Simulation summary

PET-OMAD-S (machine-learned potential) run on SnLi2 (P63/mmc, hexagonal) finished: volume = 18.3 Å³/atom
Stillinger-Weber (force field) run on zincblende zinc sulfide, +1.5% (001) biaxial strain finished: energy relative to the unstrained cell = 2.251 meV/atom, mean in-plane stress, positive in tension = 1.216 GPa